Calculated properties

We ran MACE-MPA-0 (machine-learned potential) on CsRb3OBr2 [Immm] (remark: doubtful: the cell and its end members may not have kept one structure) and found that its enthalpy of mixing ΔH_mix from the I4/mmm end members Rb4OBr2 and Cs4OBr2 is 17.41 meV per atom.
When Cs2Rb2OBr2 [No. 139] is calculated with vdW-DF-C09 (remark: doubtful: it includes the strain energy of another functional's geometry), the enthalpy of mixing ΔH_mix from the I4/mmm end members Rb4OBr2 and Cs4OBr2 is -31.92 meV per atom.